WInN2 in P-6m2, hexagonal was studied in DFT-PBEsol, where its formation energy equals -0.30 eV/atom.
Within Boltzmann equation in r2SCAN, K8Ni3H12Br2 in Pm-3m (temperature: 300) is found to have a mean lattice thermal conductivity in r2SCAN at 300 K of 1.23 W/(m K), a lattice thermal conductivity in its worst direction at 300 K by the Boltzmann equation in r2SCAN of 1.23 W/(m K), a ratio of the best direction's lattice thermal conductivity to the worst's at 300 K by the Boltzmann equation in r2SCAN of 1.00, a mean width of the phonons, as a share of their frequency, at 300 K by the Boltzmann equation in r2SCAN of 7.70 % and a share of the lattice thermal conductivity that is tunnelling between modes at 300 K by the Boltzmann equation in r2SCAN of 23.00 %.
PdPtF6 in R-3 was studied in DFT-r2SCAN, where its depth of absorption at 30.4 nm by TDDFT equals 11.2 nm, its depth of absorption at 58.4 nm by TDDFT equals 10.4 nm, its reflectance at 30.4 nm by TDDFT equals 1.51 % and its reflectance at 58.4 nm by TDDFT equals 4.5 %.
Si2C5 in Pna2_1, orthorhombic was studied in DFT-r2SCAN, where its bulk modulus equals 31 GPa.